Calculations on an Al atom (in AlCl2; bonded to 2 Cl, and to 2 O of the surface) of reacted AlCl3 (split into AlCl2 (on O and Zr) and Cl (on Zr)) on clean monoclinic ZrO2(-111) slab (areal coverage of 0.75 per square nanometer) with r2SCAN+rVV10 (remark: other products may be lower) yield a shortest Al–Cl bond length of 2.09 Å, a distance from Al to its farthest bonded Cl neighbor of 2.24 Å, a shortest Al–O bond length to the surface of 1.77 Å, a longest Al–O bond length to the surface of 1.79 Å and a height above the topmost non-hydrogen atom of the adsorbate-free surface of 1.1 Å.
Calculations on an Al atom (bonded to 3 Cl, and to N of the surface) of intact adsorbed AlCl3 on bare TiN(100) surface (areal coverage of 0.86 per square nanometer) with r2SCAN+rVV10 yield a shortest Al–Cl bond length of 2.15 Å, a distance from Al to its farthest bonded Cl neighbor of 2.17 Å, an Al(adsorbate)-N(surface) bond distance of 1.86 Å and a height above the topmost non-hydrogen atom of the adsorbate-free surface of 2.0 Å.